Calculated properties

Zr2Al2O7 (amorphous), reaction Al-O + H2O → Al-OH + H-O of one molecule with one Al-O bond, at one 1.81 Å bond picked for a low transition state, with the attacked Al bonded to 5 O, and the leaving O to 1 Al and 2 Zr at angles of 101° and 125° to the bond, before the molecule comes by r²SCAN+rVV10 (remark: a learned potential made the glass) => Bader charge on the attacked Al atom 2.51 e, partial charge (Bader) on the leaving O -1.40 e
Al2O3 (amorphous), reaction Al-O + HF → Al-F + H-O of one molecule with one Al-O bond, before exposure to the molecule, at a single typical 1.74 Å bond, target Al 4-fold coordinated by O, leaving O 3-fold by Al at 114° and 116° to the bond by r²SCAN+rVV10 (remark: a learned potential made the glass) => Bader charge on the attacked Al atom 2.48 e, partial charge (Bader) on the leaving O -1.67 e
amorphous AlN, reaction Al-N + NH3 → Al-NH2 + H-N of one molecule with one Al-N bond, at one 1.86 Å bond picked for a low transition state, with the attacked Al bonded to 4 N, and the leaving N to 4 Al at angles of 86°, 107° and 162° to the bond, in the product by r²SCAN+rVV10 (remark: a learned potential made the glass; other bonds change too; the attacked bond doesn't fully break) => Bader charge on the attacked Al atom 2.42 e, partial charge (Bader) on the leaving N -2.16 e, Bader charge of the molecule-derived N -1.68 e, net atomic charge of the transferred H from Bader analysis 0.44 e
amorphous HfAl2O5, reaction Al-O + NH3 → Al-NH2 + H-O of one molecule with one Al-O bond, at one 1.82 Å bond picked as typical, with the attacked Al bonded to 5 O, and the leaving O to 3 Al at angles of 98° and 132° to the bond, with the molecule beside it, before it reacts by r²SCAN+rVV10 (remark: a learned potential made the glass; other bonds change too) => Bader charge on the attacked Al atom 2.50 e, partial charge (Bader) on the leaving O -1.65 e, Bader charge of the molecule-derived N -1.35 e, net atomic charge of the transferred H from Bader analysis 0.45 e
amorphous Al3O3N, reaction Al-O + H2O → Al-OH + H-O of one molecule with one Al-O bond, at one 1.77 Å bond picked for a low product, with the attacked Al bonded to 3 O and 1 N, and the leaving O to 3 Al at angles of 92° and 134° to the bond, before the molecule comes by r²SCAN+rVV10 (remark: a learned potential made the glass) => Bader charge on the attacked Al atom 2.46 e, partial charge (Bader) on the leaving O -1.66 e
Al2SiO5 (amorphous), reaction Al-O + H2O → Al-OH + H-O of one molecule with one Al-O bond, transition-state structure, one representative bond of initial length 1.8 Å between the attacked Al (bound to 4 O) and the departing O (bound to 3 Al, at 123° and 127° to the bond) by r²SCAN+rVV10 (remark: a learned potential made the glass; other bonds change too; the attacked bond doesn't fully break) => Bader charge on the attacked Al atom 2.52 e, partial charge (Bader) on the leaving O -1.59 e, Bader charge of the molecule-derived O -1.43 e, net atomic charge of the transferred H from Bader analysis 0.65 e